Calculated properties

BeTe (beryllium telluride) [R-3m] / r²SCAN+rVV10 shifted to the HSE06 gap / refractive index at 589 nm (across c): 2.75 / refractive index at 589 nm (along c): 2.69 [experiment: BeTe (F-43m): refractive index 2.65 (at 589 nm)]
C$_{10}$H$_{10}$N$_4$S [P-1] / r²SCAN+rVV10 shifted to the HSE06 gap / refractive index at 589 nm (at 26° from b): 1.57 / refractive index at 589 nm (at 30° from a): 2.04 / refractive index at 589 nm (at 39° from c): 2.26